Calculated properties

DFT (r2SCAN) gives the (001) surface of Sr2ReO4 (space group I4/mmm) a surface formation energy of 0.84 J/m².